PET-OMat-S (machine-learned potential) gives GeSi2O6 (space group C222) (-1% uniaxial strain along [001]) an E_strained − E_unstrained of 0.352 meV atom⁻¹ and a uniaxial stress (tension positive) of -0.769 GPa.
PET-MAD-S 1.6 (machine-learned potential) gives ordered Ga1.5Al0.5O3 (space group Cm) (+2% biaxial strain in the (001) plane) an E_strained − E_unstrained of 9.453 meV atom⁻¹ and a mean in-plane stress (negative in compression) of 7.245 GPa.
DFT (LDA) predicts that In2GaAlSb4 (space group Cm) (+3% biaxial strain in the (001) plane) has an E_strained − E_unstrained of 14.27 meV atom⁻¹ and a mean in-plane stress (negative in compression) of 2.401 GPa.
PET-OMat-S (machine-learned potential) predicts that ordered Cd0.5Zn0.5Se (space group Cm) (-2.4% biaxial strain in the (001) plane) has an E_strained − E_unstrained of 7.143 meV atom⁻¹ and a mean in-plane stress (negative in compression) of -1.823 GPa.
DFT-PBE gives Hg4MgSeTe4 (space group I-4) (-0.75% uniaxial strain along [110]) an E_strained − E_unstrained of 0.152 meV atom⁻¹ and a uniaxial stress (tension positive) of -0.187 GPa.
PET-OMat-S (machine-learned potential) predicts that HfTa5C6 (space group P-3m1) (+2.4% uniaxial strain along [0001], other dimensions held) has an E_strained − E_unstrained of 9.968 meV atom⁻¹ and a uniaxial stress (tension positive) of 11.33 GPa.
DFT-PBE predicts that a sheet of HfTiS2Se2 (+2.4% uniaxial strain along a shortest lattice vector) has an E_strained − E_unstrained of 3.951 meV atom⁻¹ and a uniaxial membrane stress (negative in compression) of 1.524 N/m.
vdW-DF-cx predicts that Ba2LaNbO6 (space group C2/m) (+3% uniaxial strain along [001]) has an E_strained − E_unstrained of 7.208 meV atom⁻¹ and a uniaxial stress (tension positive) of 4.870 GPa.